1. Ba2In (I4/mmm): DFT-r2SCAN plasma frequency 2.25 eV, RMS Fermi velocity 4.16 ×10⁵ m/s, ρ·λ 44.6 ×10⁻¹⁶ Ω m², smallest principal plasma frequency 1.75 eV, max. plasma freq. 2.47 eV, resistivity–mean free path product along the best axis 35.7 ×10⁻¹⁶ Ω m²
2. NpAl4 (Imma): DFT-r2SCAN magnetic moment per atom 0.00 μB per atom
3. SrMgAu2Zn (I-4m2): DFT-r2SCAN density of states at the Fermi energy 0.45 per eV per atom
4. TiNiPt3 (C2/m): DFT-r2SCAN mean Bader basin volume V_Bader of Ti 8.8 Å^3, mean Bader basin volume V_Bader of Ni 10.6 Å^3, mean Bader basin volume V_Bader of Pt 17.4 Å^3